DFT results

| Crystal | Symmetry | System | Method | Remark | Result |
|---|---|---|---|---|---|
| triclinic PbY2Te4 | P-1 | neutral Te vacancy defect (Vac_Te) (4-fold site), 35-atom simulation cell, with respect to the elemental phases | PBEsol | doubtful | formation energy 3.08 eV |
| monoclinic Mo2W2NbS10 | Cm | - | rVV10 | - | ΔHf -0.98 eV per atom |
| monoclinic PdPt3Te8 | C2/m | neutral Pd-on-Te antisite defect (Pd_Te) (site 3 of 3), 36-atom simulation cell | optB88-vdW | doubtful: the cell, or its vacuum, may be too small for this result | density of states within about 0.4 eV of the Fermi energy 0.355 states/eV per atom |
| monoclinic WZn2O4(001) slab | C2/c | film thickness 10.8 Å | PET-MAD-S 1.6 (machine-learned potential) | doubtful: the cells may differ in a second way, such as a distortion that only some of them made, so their differences needn't come from the stated change | E_surf 0.81 J/m² |